{"formula": "ordered Cd0.25Hg0.75S", "sg": "Pmn2_1", "case": "bismuth substituting for cadmium (Bi_Cd), 1 in 4", "xc": "HSE06 hybrid DFT", "remark": "doubtful: it includes the strain energy of another functional's geometry", "substitution energy E_sub [eV]": 2.38}
{"formula": "ordered Mg2PtIn0.5Al0.5", "sg": "P-6m2", "case": "zinc substituting for indium (Zn_In), 1 in 4", "xc": "DFT (PBEsol)", "substitution energy E_sub [eV]": -0.05}
{"formula": "L12 TiPt3", "case": "gold substituting for titanium (Au_Ti), 1 in 8", "xc": "r2SCAN meta-GGA", "remark": "doubtful", "substitution energy E_sub [eV]": 2.77}
{"formula": "Nb2CSb", "sg": "R-3m", "case": "tin substituting for antimony (Sn_Sb), 1 in 13", "xc": "HSE06 hybrid DFT", "remark": "doubtful", "substitution energy E_sub [eV]": 0.13}
{"formula": "ordered Ga0.2Al0.8As0.2Sb0.8", "sg": "R3m", "case": "tellurium substituting for antimony (Te_Sb) (site 3 of 4), 1 in 28", "xc": "HSE06 hybrid DFT", "remark": "doubtful", "substitution energy E_sub [eV]": 0.03}
{"formula": "Cd5ZnSe6", "sg": "P1", "case": "gold substituting for cadmium (Au_Cd) (site 1 of 5), 1 in 10", "xc": "PET-OMAD-S (machine-learned potential)", "substitution energy E_sub [eV]": 1.89}
{"formula": "NiAs-type TiSe", "case": "zinc substituting for titanium (Zn_Ti), 1 in 18", "xc": "r2SCAN meta-GGA", "substitution energy E_sub [eV]": 2.10}
{"formula": "Nb5Si3", "sg": "P6_3/mcm", "case": "rhenium substituting for silicon (Re_Si), 1 in 12", "xc": "r2SCAN meta-GGA", "substitution energy E_sub [eV]": 2.11}
{"formula": "YCu4Ga6", "sg": "P-6m2", "case": "germanium substituting for gallium (Ge_Ga) (12-fold site), 1 in 18", "xc": "DFT-LDA", "remark": "doubtful: it includes the strain energy of another functional's geometry", "substitution energy E_sub [eV]": 0.50}
{"formula": "RbPt2S3", "sg": "R-3m", "case": "silver substituting for platinum (Ag_Pt) (6-fold site), 1 in 8", "xc": "r2SCAN meta-GGA", "remark": "doubtful: it includes the strain energy of another functional's geometry", "substitution energy E_sub [eV]": 2.34}
{"formula": "orthorhombic CuGeO3", "sg": "Pmma", "case": "Co substituting for Cu, 1 in 6", "xc": "rVV10", "remark": "not the ground state", "substitution energy E_sub [eV]": -0.33}
{"formula": "LaYAl2", "sg": "Fm-3m", "case": "lead substituting for aluminum (Pb_Al), 1 in 16", "xc": "DFT (PBEsol)", "remark": "doubtful", "substitution energy E_sub [eV]": -0.08}
{"formula": "rhombohedral LaCuO3", "case": "bismuth substituting for copper (Bi_Cu), 1 in 8", "xc": "DFT (PBEsol)", "remark": "doubtful", "substitution energy E_sub [eV]": -0.19}
{"formula": "TaNb2W5", "sg": "I4/mmm", "case": "scandium substituting for tantalum (Sc_Ta), 1 in 4", "xc": "DFT (PBEsol)", "substitution energy E_sub [eV]": 1.32}
{"formula": "Ti3InN", "sg": "R-3m", "case": "Cd substituting for Ti, 1 in 21", "xc": "DFT-LDA", "remark": "doubtful: it includes the strain energy of another functional's geometry", "substitution energy E_sub [eV]": 2.94}
{"formula": "Pd3Au12In", "sg": "P4/mmm", "case": "nickel substituting for palladium (Ni_Pd) (site 1 of 2), 1 in 6", "xc": "r2SCAN meta-GGA", "substitution energy E_sub [eV]": 0.89}
{"formula": "Cu3AsSSe3", "sg": "Cm", "case": "germanium substituting for arsenic (Ge_As), 1 in 4", "xc": "DFT (PBEsol)", "substitution energy E_sub [eV]": -0.99}
{"formula": "BaPtZnIn", "sg": "R3m", "case": "aluminum substituting for platinum (Al_Pt), 1 in 8", "xc": "DFT (PBEsol)", "substitution energy E_sub [eV]": 1.31}
{"formula": "GeS2", "sg": "P42/nmc", "case": "Se substituting for Ge, 1 in 8", "xc": "r2SCAN+D3(BJ)", "substitution energy E_sub [eV]": 2.74}
{"formula": "V5Se4", "sg": "I4/m", "case": "lanthanum substituting for vanadium (La_V) (12-fold site), 1 in 15", "xc": "PET-OMat-S (machine-learned potential)", "substitution energy E_sub [eV]": 2.54}
{"formula": "La3Pd4Zn4", "sg": "C2/m", "case": "Li substituting for Pd (next to 3 La and 6 Zn), 1 in 12", "xc": "r2SCAN meta-GGA", "substitution energy E_sub [eV]": 1.55}
{"formula": "Nb5Si4", "sg": "P6_3/mcm", "case": "arsenic substituting for silicon (As_Si) (8-fold site), 1 in 16", "xc": "DFT (PBEsol)", "substitution energy E_sub [eV]": 0.60}
{"formula": "BaMgAu2Ga", "sg": "I-4m2", "case": "silver substituting for gold (Ag_Au), 1 in 10", "xc": "PET-OMat-S (machine-learned potential)", "substitution energy E_sub [eV]": 0.87}
{"formula": "orthorhombic Cu2GeSe3", "sg": "Imm2", "case": "tin substituting for selenium (Sn_Se) (next to 2 Cu and 2 Ge), 1 in 15", "xc": "PET-OMAD-S (machine-learned potential)", "substitution energy E_sub [eV]": 0.79}